Simulation summary

optPBE-vdW run on Ca2Co2CuO5 (#38) finished: density of states within about 0.2 eV of the Fermi level = 0.695 states/eV per atom, spin polarisation near the Fermi level = -55.19 %, largest spin moment on one atom = 1.617 μB
rev-vdW-DF2 run on Sb4Se2S3 (#15) finished: formation energy = -0.17 eV per atom